Calculated properties

Compound & System & Functional & Remark & Transition level above valence band of orthorhombic Hf0.5Zr0.5O2 (+3/+2) [eV] \\
\hline
an O vacancy with added H near the interface of orthorhombic Hf0.5Zr0.5O2(100) on amorphous SiO2 & 0.7 Å into the orthorhombic Hf0.5Zr0.5O2 from interface 1 & TASK & one site in one model; a metastable level in HSE06; the passivant doesn't stay bonded at the defect; includes a wider rearrangement of the stack; its depth differs with its charge; the same calculation in HSE06 missed its lab check & 4.45 \\